First-principles data

According to DFT-r2SCAN, the (100) surface of FePdNi (I4mm) (3.9 Å film) has a density of states within about 0.2 eV of the Fermi level of 0.729 states/eV per atom, a spin polarisation near the Fermi level of -63.96 % and a largest spin moment on one atom of 3.247 μB.